r2SCAN predicts that an O atom (bonded to 2 In and 1 Ga; 3.03 Å from the defect) at interstitial H (charge -1; as a hydroxyl; nearest metals Zn at 2.4 Å, Ga at 2.6 Å, In at 2.6 Å, In at 2.7 Å and Ga at 2.9 Å) in underdense amorphous InGaZnO₄ of density 5.24 g/cm³ (remark: not checked against measurements; a learned potential made the glass; metals trap two of the electrons, and in HSE06 such forms are almost never as stable as charge +1; without the cell's charged background, about 0.2 eV higher per unit of positive charge; with the core hole its sign may differ) has an initial-state contribution to the O 1s binding energy shift from the average over O atoms in the defect-free film of -0.42 eV and an initial-state O 1s core-level binding energy shift relative to the same atom in the defect-free structure of -0.06 eV.